A substitutional Ge impurity at the P site in montebrasite (AlHLiO5P) (1 out of 4) was studied in DD-RSH-CAM, where its calculated electronic gap between occupied and empty levels equals 5.951 eV, its net spin magnetisation per cell equals 1 μ_B and its largest on-site spin moment equals 0.842 μ_B.

Br6Cu2Ru [R-3, no. 148] was studied in HSE06, where its magnetic moment per atom equals 0.22 μ_B/atom.